First-principles data

r²SCAN-D4//ωB97X-D3(BJ) gives the gas-phase dissociation Zr(MeCp)Me → ZrMe + MeCp (remark: not checked against measurements; a ground state's spin is unsure) a BDE at 0 K of 4.40 eV.

PBE0-D3(BJ)//ωB97X-D3(BJ) predicts that the gas-phase dissociation Nb(NtBu)Cl3 → NbCl3 + NtBu (remark: not checked against measurements) has a BDE at 0 K of 5.49 eV.

ωB97M-V//ωB97X-D3(BJ) gives the gas-phase dissociation Fe(OAc)2 → Fe(OAc) + OAc (remark: not checked against measurements; a ground state's spin is unsure) a BDE at 0 K of 5.08 eV.

B2GP-PLYP-D3(BJ)//ωB97X-D3(BJ) predicts that the gas-phase bond fission of SeH(NH2) yielding Se(NH2) + H (remark: not checked against measurements) has a BDE at 0 K of 2.70 eV.

B2GP-PLYP-D3(BJ)//ωB97X-D3(BJ) gives the gas-phase dissociation n-C3F7OCH3 → CH3OCF2CFCF3 + F (parent molecule: heptafluoropropyl methyl ether) (remark: not checked against measurements) a BDE at 0 K of 4.89 eV.

PBE0-D3(BJ)//ωB97X-D3(BJ) gives the removal of NH2 from gaseous Ga(NH2)2 to leave Ga(NH2) (remark: not checked against measurements) a BDE at 0 K of 1.64 eV.

B2GP-PLYP-D3(BJ)//ωB97X-D3(BJ) gives the gas-phase bond fission of AlH2Br yielding AlHBr + H (remark: not checked against measurements) a BDE at 0 K of 3.44 eV.

r²SCAN-D4//ωB97X-D3(BJ) gives the gas-phase dissociation iPrOH → CH3CHOH + CH3 (parent molecule: isopropanol) (remark: not checked against measurements) a BDE at 0 K of 3.27 eV.

ωB97M-V//ωB97X-D3(BJ) gives the gas-phase dissociation CuCp(thf) → Cu(thf) + Cp (thf: tetrahydrofuran) (remark: not checked against measurements) a BDE at 0 K of 3.13 eV.

ωB97M-V//ωB97X-D3(BJ) predicts that the gas-phase dissociation RhCp(C2H4)(CO) → RhCp(CO) + C2H4 (remark: not checked against measurements; a ground state's spin is unsure) has a BDE at 0 K of 1.89 eV.

r²SCAN-D4//ωB97X-D3(BJ) predicts that the gas-phase dissociation InMe(dmae) → In(dmae) + CH3 (dmae: 2-dimethylaminoethoxo) (remark: not checked against measurements) has a BDE at 0 K of 0.73 eV.

PBE0-D3(BJ)//ωB97X-D3(BJ) gives the gas-phase bond fission of BO(OH) yielding B(OH) + O (remark: not checked against measurements) a BDE at 0 K of 7.71 eV.

B2GP-PLYP-D3(BJ)//ωB97X-D3(BJ) gives the gas-phase dissociation SbCl2(OEt) → SbCl(OEt) + Cl (remark: not checked against measurements) a BDE at 0 K of 3.53 eV.

ωB97M-V//ωB97X-D3(BJ) predicts that the gas-phase dissociation LaCl3(OMe2) → LaCl2(OMe2) + Cl (remark: not checked against measurements) has a BDE at 0 K of 5.65 eV.

B2GP-PLYP-D3(BJ)//ωB97X-D3(BJ) gives the gas-phase bond fission of TiCl(NH2)2 yielding Ti(NH2)2 + Cl (remark: not checked against measurements) a BDE at 0 K of 5.06 eV.

ωB97M-V//ωB97X-D3(BJ) gives the gas-phase dissociation Mo(NtBu)F → Mo(NtBu) + F (remark: not checked against measurements; a ground state's spin is unsure) a BDE at 0 K of 6.19 eV.

CCSD(T)//ωB97X-D3(BJ) gives bond breaking in a free BN molecule to give neutral N and B atoms (parent molecule: boron mononitride) (remark: not checked against measurements) a BDE at 0 K of 4.33 eV.

r²SCAN-D4//ωB97X-D3(BJ) predicts that the gas-phase bond fission of MoO2Cl(OH) yielding MoO2(OH) + Cl (remark: not checked against measurements) has a BDE at 0 K of 4.44 eV.

B2GP-PLYP-D3(BJ)//ωB97X-D3(BJ) gives the gas-phase bond fission of HOCH2CH2OH yielding HOCH2CH2O + H (parent molecule: ethylene glycol) (remark: not checked against measurements) a BDE at 0 K of 4.37 eV.

r²SCAN-D4//ωB97X-D3(BJ) gives the gas-phase dissociation ZrF4(py) → ZrF3(py) + F (py: pyridine) (remark: not checked against measurements) a BDE at 0 K of 6.35 eV.

CCSD(T)//ωB97X-D3(BJ) predicts that the gas-phase bond fission of ScFCl2 yielding ScCl2 + F (remark: not checked against measurements) has a BDE at 0 K of 7.08 eV.

ωB97M-V//ωB97X-D3(BJ) predicts that the gas-phase dissociation nBuOH → CH3CH2CH2CHOH + H (parent molecule: 1-butanol) (remark: not checked against measurements) has a BDE at 0 K of 3.99 eV.

r²SCAN-D4//ωB97X-D3(BJ) gives the gas-phase bond fission of TaF3(NH2) yielding TaF2(NH2) + F (remark: not checked against measurements) a BDE at 0 K of 6.03 eV.

CCSD(T)//ωB97X-D3(BJ) gives the removal of N2 from gaseous Ru(CO)2(N2) to leave Ru(CO)2 (remark: not checked against measurements) a BDE at 0 K of 0.82 eV.

B2GP-PLYP-D3(BJ)//ωB97X-D3(BJ) predicts that the gas-phase dissociation Mo(PhEt)2 → Mo(PhEt) + PhEt (PhEt: ethylbenzene) (remark: not checked against measurements) has a BDE at 0 K of 3.99 eV.

CCSD(T)//ωB97X-D3(BJ) predicts that the gas-phase dissociation SnH2(py) → SnH(py) + H (py: pyridine) (remark: not checked against measurements) has a BDE at 0 K of 2.72 eV.

PBE0-D3(BJ)//ωB97X-D3(BJ) gives the gas-phase dissociation VCl3(NMe2) → VCl3 + NMe2 (remark: not checked against measurements) a BDE at 0 K of 2.66 eV.

B2GP-PLYP-D3(BJ)//ωB97X-D3(BJ) gives the gas-phase dissociation Ir(acac)3 → Ir(acac)2 + acac (acac: acetylacetonato) (remark: not checked against measurements) a BDE at 0 K of 3.47 eV.

CCSD(T)//ωB97X-D3(BJ) predicts that the gas-phase dissociation dmbd → CH3C(CH2)C(CH)CH3 + H (parent molecule: 2,3-dimethyl-1,3-butadiene) (remark: not checked against measurements) has a BDE at 0 K of 4.75 eV.

CCSD(T)//ωB97X-D3(BJ) predicts that the gas-phase dissociation AuCl(N2) → AuCl + N2 (remark: not checked against measurements) has a BDE at 0 K of 1.19 eV.

r²SCAN-D4//ωB97X-D3(BJ) gives the gas-phase dissociation Ru(Me-amd)2(CO) → Ru(Me-amd)(CO) + Me-amd (Me-amd: N,N'-dimethylacetamidinato) (remark: not checked against measurements) a BDE at 0 K of 3.56 eV.

B2GP-PLYP-D3(BJ)//ωB97X-D3(BJ) predicts that the gas-phase dissociation GeF3(OH) → GeF2(OH) + F (remark: not checked against measurements) has a BDE at 0 K of 5.35 eV.